First-principles data

Compound  Symmetry  System  Functional  Remark  Result
gaseous ReI4  -  -  PBE0-D3(BJ)  a ground state's spin is unsure  Re-I distance (centre to ligand) 2.559 Å; intrinsic atomic orbital charge on the central Re 0.67 e; Bader charge on the central Re 0.96 e
180° polarization domain wall on (11-20) in wurtzite-structure BN  -  polarity boundary, armchair orientation  r2SCAN+rVV10  this method missed its lab check  expansion across the wall 3 pm
bare (0001) face of ruthenium  -  reaction Hf(MeCp)2Me(OMe) → C14H19HfO* + H* (by C-H scission; Hf(MeCp)2Me(OMe) = methoxo(methyl)bis(methylcyclopentadienyl)hafnium) at a full inhibitor layer of acetic acid (bound by AcOH → C2H3O2* + ½ H2; 7.6 per nm²), less one molecule per cell,, at a gas pressure of 10 Pa, in a 1.57 nm² simulation cell  transition-state theory on optB88-vdW//r2SCAN+rVV10  not checked against measurements; a product has no bond to the surface, and might desorb; with estimated vibrations  log10 of the reverse rate constant in s⁻¹ (250 °C) 5.0
Fe in place of Ti paired with a vacancy of O at the head-to-tail 90° domain wall on (101) in tetragonal PbTiO3  -  charge +1, defect at (0.5, 0.5, 0.5) and (0, 0.5, 0.5) of the non-polar parent's cell, one defect per 89 Å² of wall  PBEsol on r2SCAN+rVV10 geometries  not checked against measurements; the periodic cell distorts the wall's potential step; uncorrected for its images' field, which can attract the wall; a lower bound  highest overall climb for the wall to pass the defect (easier direction) 0.148 eV; highest overall climb for the wall to pass the defect (harder direction) 0.265 eV
N_O in amorphous In-Ga-Zn-O (In:Ga:Zn = 1:1:2)  -  oxygen position formerly bound to one gallium (1.88 Å) and three zinc atoms (2.02, 2.07, 2.08 Å)  r²SCAN  a learned potential made the glass; not checked against measurements, and a related check on crystals missed; a single hole may be bound too weakly; one site in one model; may include the glass's own relaxation; the holes would rather be in the valence band  transition level below conduction band (+1/0) 1.57 eV; transition level above valence band (+1/0) -0.17 eV
CoF5(OH)³⁻ (aq)  -  high-spin octahedral, S = 2  B3LYP-D4/C-PCM with no outer waters  a species may have a lower form  O-H bond length of the most positive H 0.969 Å; zero-point energy 51.9 kJ/mol; coordination number of Co 6
amorphous In-Zn oxide (In:Zn = 1:1)  -  In atom (with a share of the trapped electrons; neighbours O at 2.22, 2.33 and 2.38 Å; nearest metal Zn at 3.20 Å; 1.74 Å from the defect) at an O vacancy (charge 0; the missing O was bonded to 2 In and 1 Zn; nearest metals In at 1.7 Å, Zn at 2.0 Å, In at 2.2 Å, In at 3.1 Å and Zn at 3.8 Å)  r²SCAN  not checked against measurements; a learned potential made the glass; with the core hole its sign may differ  initial-state In 1s binding-energy shift (relative to its element's mean in the defect-free film) 0.51 eV; initial-state In 1s binding-energy shift (relative to the same atom without the defect) 0.19 eV
GaN (0001) (otherwise H-covered, in-plane strain: −1.5%)  -  reaction CH3* + H* → CH4(g) (recombinative desorption) at two neighbouring top atoms (Ga-CH3 and Ga-H), 0.75 ML H coverage, 1.02 nm² surface cell  transition-state theory on r2SCAN+rVV10  this method missed its lab check on barriers  log10 of the rate constant of crossing the barrier in s⁻¹ (700 °C) 0.0; log10 of the rate constant of crossing the barrier in s⁻¹ (900 °C) 2.2; log10 of the rate constant of crossing the barrier in s⁻¹ (1100 °C) 3.8
diamond cubic Si  -  C(i)-C(Si) pair, charge 0, spin 1, about D2d symmetry, nucleus: Si with 4 Si at 2.35 Å, 5.49 Å from the atom with the most spin, mean of 8 alike  HSE06  -  net spin on the atom (in its Voronoi cell) 0.012 electrons; net s spin on the atom (in its PAW sphere) 0.001 electrons; net p spin on the atom (in its PAW sphere) 0.003 electrons
gas-phase dissociation SiMeI2 → SiI2 + CH3  -  -  B2GP-PLYP-D3(BJ)//ωB97X-D3(BJ)  not checked against measurements  bond dissociation energy at 0 K 2.11 eV
Cd–Tl pair (neutral atoms, isolated)  -  lowest electronic state found, unrestricted calculation  scalar-relativistic r2SCAN  -  expectation value of S² (0.9 Å apart) 0.75; expectation value of S² (1 Å apart) 0.76; expectation value of S² (1.1 Å apart) 0.76; expectation value of S² (1.2 Å apart) 0.76; expectation value of S² (1.3 Å apart) 3.76; expectation value of S² (1.4 Å apart) 3.76
Si substituting for Al at the Σ5 (210)[001] symmetric tilt grain boundary in CsCl-type RuAl  -  substituting for Al 3.5 Å from the boundary plane, one solute atom per 1.19 nm²  r²SCAN  not checked against measurements  segregation energy from a substitutional site in bulk RuAl (negative if bound) 0.12 eV
reactant complex of the gas-phase reaction Al(CH3CH(CH3)O)(CH3)2 + SiF(OSiH3)3 → Al(CH3)2F + Si(OSiH3)3(OCH(CH3)2)  -  singlet; second reactant: a molecular model of a fluoride; surface modeled: silica  ωB97X-D3(BJ)  -  Si-O distance (bond that the reaction forms) 1.73 Å; Si-O Mayer bond order (bond that the reaction forms) 0.81
a-In–Ga–Zn–O with cation ratio In:Ga:Zn = 5:1:3  -  Ga atom (with a share of the trapped electrons; neighbours O at 1.84, 1.91 and 1.92 Å; nearest metal In at 2.84 Å; 1.83 Å from the defect) at an O vacancy (charge 0; the missing O was bonded to 2 In, 1 Ga and 1 Zn; nearest metals Ga at 1.8 Å, In at 2.1 Å, In at 2.1 Å, Zn at 2.5 Å and Ga at 3.5 Å)  HSE06 ΔSCF on r2SCAN geometries  not checked against measurements; a learned potential made the glass  core-level Ga 2p binding-energy shift (relative to its element's mean in the defect-free film) -0.38 eV
the aqueous cleavage of the Si-O bond of SiH2(OH)-OSiH3 (a cluster model of hydrogen silsesquioxane) by HF2⁻  -  3 further explicit waters, etchant at 1 mol/L, associative path  DLPNO-CCSD(T)/CBS//B3LYP-D4 plus ωB97M-V/SMD solvation  this method missed its lab check  Gibbs energy of the reactant complex relative to the separated reactants (25 °C) 23.4 kJ/mol; Gibbs energy of the first transition state relative to the separated reactants (Si-F forms, 25 °C) 45.8 kJ/mol; Gibbs energy of the intermediate relative to the separated reactants (adduct, 25 °C) 31.3 kJ/mol; Gibbs energy of the product complex relative to the separated reactants (25 °C) 4.1 kJ/mol
clean Ge(100)-p(2×2) with buckled dimers  -  C atom (bonded to 3 H and C) of intact adsorbed EtSH, θ = 0.78 nm⁻²  r2SCAN on r2SCAN+rVV10 geometries  -  Bader charge of C (ground state) 0.02 e; Bader charge of C (with the core hole, counting its charge) -1.10 e; adsorbate's gain of Bader electrons with the core hole (which overstates the charge transfer) 0.21
amorphous phase of Al2O3  -  one Ar atom, transition state at a single cell's bottleneck: centre to nearest atom of the empty glass 2.03 Å, shortest guest–glass separation Ar···Al 2.37 Å  r2SCAN+rVV10  a learned potential made the glass; bonds of the glass change; the gas only turns or shifts at the saddle  harmonic wavenumber of the guest with the glass held still (highest mode) 320 cm-1; harmonic wavenumber of the guest with the glass held still (2nd highest mode) 220 cm-1
an isolated pair of neutral As and Ba atoms  -  lowest electronic state found, head-on collision, by centre-of-mass energy  scalar-relativistic r2SCAN  not checked against measurements  distance of closest approach (at 1000 eV) 0.676 Å; distance of closest approach (at 3000 eV) 0.4758 Å
amorphous AlOF  -  reaction Al(Me2amd)* + 2 F* → Al vacancy + AlF2(Me2amd)(g) (Me2amd = N,N'-dimethylacetamidinate) at a top Al atom (originally bonded to 4 F and 2 O), in a rebuilt form of the surface, 1.39 nm² cell  HSE06-D3(BJ)//r2SCAN+rVV10  not checked against measurements; one site of one small amorphous model  desorption energy of the etch product 5.24 eV
La on Mo's site in free-standing monolayer 2H-MoS2  -  -  HSE06  such values missed their lab check  transition level above valence band (0/-1) 1.11 eV; transition level below conduction band (0/-1) 1.12 eV; transition level relative to the vacuum level (0/-1) -5.27 eV; transition level above valence band (-1/-2) 2.02 eV; transition level below conduction band (-1/-2) 0.21 eV; transition level relative to the vacuum level (-1/-2) -4.36 eV
low-density a-InGaZnO4 (ρ = 5.24 g/cm³)  -  Ga atom (neighbours O at 1.84, 1.88 and 1.88 Å; H at 1.63 Å; nearest metal In at 3.01 Å; 1.62 Å from the defect) at an O vacancy holding two H (charge +2; as one H on metal and a hydroxyl; the missing O was bonded to 1 In, 1 Ga and 1 Zn; nearest metals Ga at 1.6 Å, Zn at 2.0 Å, Zn at 3.0 Å, In at 3.0 Å and In at 3.6 Å)  HSE06 ΔSCF on r2SCAN geometries  not checked against measurements; a learned potential made the glass; without the cell's charged background, about 0.2 eV higher per unit of positive charge  core-level Ga 2p binding-energy shift (relative to its element's mean in the defect-free film) 0.32 eV
β-Si3N4(0001) with 6.0 NH2 and 6.0 NH per nm²  -  band of the twist of NH2 bonded to Hf and Si (mixed with the rock of NH2 bonded to Hf and Si; the lower in wavenumber of 2 such; one mode per cell) at the reacting site after the step N-HfCl3* + NH3 → N-HfCl2(NH2)* + HCl (earlier: HfCl4 binds at N-H and loses Cl as HCl), 1.5 nm² cell  PBEsol  not checked against measurements; the product may have lower forms  infrared intensity (per cell, field normal to the surface) 0.8 km/mol
a-In–Ga–Zn–O with cation ratio In:Ga:Zn = 1:3:2  -  O atom (bonded to 1 In, 1 Ga and 1 Zn at 1.81 to 2.17 Å), defect-free, melt-quenched sample 7  HSE06 on r2SCAN geometries  such values missed their lab check; a learned potential made the glass  quadrupole coupling C_Q of ¹⁷O 4.90 MHz
Rh  Fm-3m, No. 225  In on Rh's site at the 1/2⟨110⟩ edge dislocation, Burgers vector b = 1/2⟨110⟩, ξ = ⟨112⟩, glide on (111), linear defect density of 1 per 9.3 Å  PBEsol  -  distance from In to its nearest atom (in the bulk) 2.72 Å; Löwdin charge of In (in the bulk) -0.64 e
Ni(Me-amd)2 adsorbed on Al/Ni-terminated NiAl(110) precovered with 21.9 Ni per nm²  -  1.64 nm² cell, Me-amd: N,N'-dimethylacetamidinate  rev-vdW-DF2  this method missed its lab check on clean surfaces; the surface itself rearranges; the program warned about an electronic state  adsorption energy (negative if bound) -3.87 eV
amorphous Ga-Zn oxide (Ga:Zn = 1:2)  -  O atom (bonded to 2 Ga and 1 Zn; to 2 Ga and 2 Zn without the defect; 2.81 Å from the defect) at an O vacancy holding two H (charge 0; as two H on metals; the missing O was bonded to 1 Ga and 3 Zn; nearest metals Zn at 1.6 Å, Ga at 1.9 Å, Zn at 1.9 Å, Zn at 3.0 Å and Zn at 3.2 Å)  LAK on r2SCAN geometries  such values missed their lab check; a learned potential made the glass  quadrupole coupling C_Q of ¹⁷O 4.50 MHz
first-order saddle point on the gas-phase protolysis pathway from MoO2Br2 + HCl to MoO2BrCl + HBr  -  S = 0 pathway  ωB97X-D3(BJ)  -  H-Br distance (forming bond) 1.62 Å; H-Br Mayer bond order (forming bond) 0.55
HfN  Fm-3m, No. 225  vacancy-mediated migration of ruthenium, N-site substitutional–vacancy pair, vacancy also on the N site  r²SCAN  not checked against measurements; activation energies built on it missed their lab check  migration barrier (in all three dimensions) 3.11 eV; top of the highest hop in which the guest moves (above the lowest guest-vacancy pair) 1.95 eV
the reaction Al(N(CH3)2)(Cp)* → Al(Cp)* + N(CH3)2* on Al/Rh-terminated RhAl(110)  -  -  harmonic transition-state theory on RPBE//rev-vdW-DF2  -  log10 of the forward rate constant in s⁻¹ (200 °C) 7.0; log10 of the forward rate constant in s⁻¹ (300 °C) 8.0; log10 of the forward rate constant in s⁻¹ (400 °C) 8.7; log10 of the backward rate constant in s⁻¹ (300 °C, per site at unit coverages) 6.6
hexagonal WC  P-6m2  -  r2SCAN with spin–orbit coupling + Boltzmann transport  the same calculation in r2SCAN missed its lab check  electron mean free path at 295 K, as ρλ over the phonon-limited resistivity (along a) 19.3 nm; electron mean free path at 295 K, as ρλ over the phonon-limited resistivity (along c) 24.1 nm; current-weighted electron mean free path at 295 K (along a) 22.6 nm; current-weighted electron mean free path at 295 K (along c) 27.6 nm
alpha-quartz SiO2  P3221  C on Si's site next to F on O's site, charge -1, C1 symmetry, local vibrational mode: the highest of 3, in a phonon gap  r²SCAN  its lab check passed, but had no case like this  isotope shift of the harmonic wavenumber (¹³C in place of ¹²C at the defect's C) -4.4 cm-1
Zr2Si  I4/mcm, No. 140  Zr-Si divacancy  RPBE  not checked against measurements; its lowest form is 2 × Si vacancy plus Si on Zr's site  binding energy (positive if they attract) (Si vacancy and Zr vacancy) 0.50 eV